First-principles data

At the GGA-PBEsol level, C1 Ga1 Mo2 (space group R3m) shows a room-temperature resistivity of 17.4 uOhm cm.

At the GGA-PBEsol level, PtNi2Al3 (space group P4/mmm) shows a room-temperature resistivity of 11.5 uOhm cm.

At the r²SCAN level, MgSc2Ga (space group Fm-3m) shows a room-temperature resistivity of 26.8 uOhm cm.

At the r²SCAN level, Y2NiIn (space group P4/mmm) (remark: doubtful) shows a room-temperature resistivity of 28.7 uOhm cm.